Computed values

formula & symmetry & method & shear modulus [GPa] & Young modulus [GPa] \\
\hline
half-Heusler AsLiMg & - & DFT-r2SCAN & 41 & 97 \\
Se$_5$Ti & Cmcm & r2SCAN+D4 & 15 & 39 \\
MgHg3S4 & P-43m & DFT-r2SCAN & 16 & 43 \\
LaMoN$_3$ & C2/c & DFT-r2SCAN & 38 & 100 \\
Gd6C3Cl5 & C2/m & DFT-r2SCAN & 33 & 82 \\
Cu$_{23}$Sn$_6$ & Fm$\bar{3}$m & DFT-r2SCAN & 33 & 90 \\
titanium(III) metaphosphate & Cc & DFT-r2SCAN & 41 & 97 \\
NbO$_8$P$_2$Rb & P2$_1$/c & DFT-r2SCAN & 21 & 52 \\
Pt3Cd2 & P4/m & DFT-r2SCAN & 52 & 143 \\
GeMn$_8$ & I4/mmm & DFT-PBEsol & 103 & 261 \\
CrB-type CoY & - & DFT-r2SCAN & 31 & 80 \\
GdN$_3$Zn$_3$ & P6$_3$/mmc & DFT-r2SCAN & 86 & 217 \\